Compound  Symmetry  Case  Theory  Remark  Result
Rb₂KYF₆  P2₁/c, monoclinic  neutral Y monovacancy (V_Y), relative to the pure elements, supercell of 40 atoms  r2SCAN  doubtful: it includes the strain energy of another functional's geometry  ΔE_f 19.46 eV
MgTi₃C  Pm3̄m, cubic  Sn on the Mg site (Sn_Mg), 1 out of 8  PET-OMAD-S (machine-learned potential)  -  substitution energy -1.81 eV
johachidolite CaAlB₃O₇  -  neutral Al-on-B antisite (Al_B) (site 2 of 2), relative to the pure elements, supercell of 48 atoms  r2SCAN  -  ΔE_f 0.25 eV
Co₂PdNi₂  R3̄m, rhombohedral  (101̄1) face, 4.4 Å slab  r2SCAN  -  average nearest-neighbor distance 2.386 Å; film thickness measured between the outermost atomic centers 3.530 Å; smallest interatomic separation 2.328 Å
Cd₂Ge₂PAs₃  C2, monoclinic  Sb on the As site (Sb_As) (site 1 of 2), 1 out of 12  LDA  doubtful: the k-points may have missed a band edge, or a crossing of bands  calculated largest spacing between adjacent energy levels near the Fermi level 0.223 eV; calculated highest occupied to lowest unoccupied eigenvalue gap 0.223 eV
MgZnSeTe  R3m, rhombohedral  Sb on the Se site (Sb_Se), 1 out of 7  LAK  doubtful: it includes the strain energy of another functional's geometry  substitution energy 3.09 eV
ZrIrPt2  P4/mmm  neutral Zr vacancy, 32-atom cell  r2SCAN  -  DOS within ~0.4 eV of E_F 0.624 states/eV per atom
IrPtNi2Al4  I4mm  (100) surface, 8.1 Å film  HSE06  doubtful: it includes the strain energy of another functional's geometry  surface energy γ 1.67 J/m²
BaRhPt₂Ga₄  R3̄m, rhombohedral  -  PBEsol  -  DOS within ~0.4 eV of E_F 0.414 states/eV per atom
Zr3O  P6322  H substituting for O, 1 in 6  PBEsol  -  substitution energy 5.28 eV
La₂FePdO₆  R3̄, rhombohedral  (112̄0) face, 5.6 Å slab  PBEsol  not the ground state  surface energy γ 0.65 J/m²
Ti₈Ta  I4/mmm, tetragonal  -  PBEsol  -  cell volume per atom 16.8 Å³/atom